First-principles data

At the DFT-PBE level, PbSiC2 (P3m1) (-1% biaxial strain in the (10-10) plane) shows a min. optical phonon freq. at Γ (imag. as negative) of 135.3 1/cm.
At the DFT-PBE level, defect chalcopyrite zinc indium selenide (+1% (001) biaxial strain) shows a min. optical phonon freq. at Γ (imag. as negative) of 65.62 1/cm.
At the DFT-r2SCAN level, NbZrBa2O6 (Fm-3m) shows a min. optical phonon freq. at Γ (imag. as negative) of 110.1 1/cm.
At the MACE-MPA-0 (machine-learned potential) level, Ti3HfGe2Si6 (P2) shows a min. optical phonon freq. at Γ (imag. as negative) of 92.43 1/cm.
At the vdW-DF level, MoSnSe4 (P3m1) shows a min. optical phonon freq. at Γ (imag. as negative) of -72.94 1/cm.
According to PET-MAD-S 1.6 (machine-learned potential), SiGe3 (P3m1) has a min. optical phonon freq. at Γ (imag. as negative) of 54.36 1/cm.
According to MACE-MPA-0 (machine-learned potential), AlAgAu2Li4 (R-3m) has a min. optical phonon freq. at Γ (imag. as negative) of 52.84 1/cm.
At the DFT-PBE level, HfMgCaGe2 (Cmmm) (remark: doubtful) shows a min. optical phonon freq. at Γ (imag. as negative) of 68.01 1/cm.
At the SevenNet-0 (machine-learned potential) level, ordered Hf0.5Zr0.5O2 (P-4m2) (+1.5% (001) biaxial strain) shows a min. optical phonon freq. at Γ (imag. as negative) of -38.96 1/cm.
According to SevenNet-l3i5 (machine-learned potential), Sc3InO6 (Cm) has a min. optical phonon freq. at Γ (imag. as negative) of 65.02 1/cm.
According to DFT (LDA), Hg3CdSTe3 (Pmm2) has a min. optical phonon freq. at Γ (imag. as negative) of 20.25 1/cm.
At the DFT-PBEsol level, AlN (F-43m) (+2% biaxial strain in the (111) plane, other dimensions held) shows a min. optical phonon freq. at Γ (imag. as negative) of 609.0 1/cm.
According to DFT (LDA), NiAs-type manganese(II) selenide (P63/mmc) (+1% (0001) biaxial strain) has a min. optical phonon freq. at Γ (imag. as negative) of 106.6 1/cm.
According to PBE+D3(BJ), HfTaSe4 (P2/m) (+1.2% biaxial strain in the (100) plane) has a min. optical phonon freq. at Γ (imag. as negative) of 74.49 1/cm.
According to DFT-PBEsol, silver hydrogen fluoride (R-3m) (cell parameters taken from NaHF2) has a min. optical phonon freq. at Γ (imag. as negative) of 126.8 1/cm.
According to DFT-r2SCAN, Ni2LuGe2 (I4/mmm) has a min. optical phonon freq. at Γ (imag. as negative) of 78.48 1/cm.
According to EAM (force field), Au3Co2Fe2 (I4mm) (remark: doubtful: it relaxed to a cell whose proportions differ from the given one's by over 8%) has a min. optical phonon freq. at Γ (imag. as negative) of 59.80 1/cm.
According to vdW-DF-C09, SrB6 (Pm-3m) (-0.8% uniaxial strain along [110]) has a min. optical phonon freq. at Γ (imag. as negative) of 166.8 1/cm.
According to GFN1-xTB (tight binding), SnSi4C5 (P3m1) (-3.6% biaxial strain in the (0001) plane, other dimensions held) has a min. optical phonon freq. at Γ (imag. as negative) of 86.43 1/cm.
At the MACE-MPA-0 (machine-learned potential) level, BaSrHfPbO6 (Pmm2) shows a min. optical phonon freq. at Γ (imag. as negative) of -95.21 1/cm.
According to DFT-r2SCAN, cubic lithium bismuthide (Fm-3m) has a min. optical phonon freq. at Γ (imag. as negative) of 155.4 1/cm.
At the DFT-PBEsol level, gamma-triphosphorus pentanitride (+2.4% biaxial strain in (001), no Poisson relaxation) shows a min. optical phonon freq. at Γ (imag. as negative) of 227.9 1/cm, an average high-frequency dielectric constant of 5.380 and a mean long-wavelength refractive index of 2.319.
According to rVV10, ordered MoSe0.5Te1.5 (P3m1) (under uniaxial strain of -1% in the [0001] direction) has a min. optical phonon freq. at Γ (imag. as negative) of 24.61 1/cm.
At the DFT-PBE level, TiNbC2 (P4/mmm) (at 4.5 GPa) shows a min. optical phonon freq. at Γ (imag. as negative) of 261.6 1/cm.
At the DFT-PBEsol level, ordered Sc0.6In0.4N (I4/mmm) (-3% (001) biaxial strain) shows a min. optical phonon freq. at Γ (imag. as negative) of -56.34 1/cm.
At the CHGNet 0.3.0+D3(BJ) (machine-learned potential) level, chromium difluoride (P21/c) (+2.4% (100) biaxial strain) shows a min. optical phonon freq. at Γ (imag. as negative) of 75.50 1/cm.
According to DFT-PBE, ordered Sn0.5Ge0.5S (R-3m) has a min. optical phonon freq. at Γ (imag. as negative) of -83.11 1/cm.
According to DFT-PBEsol, CaCl2-type CaBr2 (Pnnm) (-0.5% uniaxial strain along [010]) has a min. optical phonon freq. at Γ (imag. as negative) of 36.65 1/cm, an average high-frequency dielectric constant of 3.317 and a mean long-wavelength refractive index of 1.821.
According to DFT-PBE, FeSi-type OsSi (P213) has a min. optical phonon freq. at Γ (imag. as negative) of 120.6 1/cm.
According to PET-OMat-S (machine-learned potential), full-Heusler SnFe2Ti (-0.8% (001) biaxial strain) has a min. optical phonon freq. at Γ (imag. as negative) of 223.3 1/cm.
According to PET-MAD-S 1.6 (machine-learned potential), HfZrNbN3 (P3m1) has a min. optical phonon freq. at Γ (imag. as negative) of 106.8 1/cm.
At the PET-OMAD-S (machine-learned potential) level, Zn5SeTe4 (C2/m) shows a min. optical phonon freq. at Γ (imag. as negative) of 32.57 1/cm.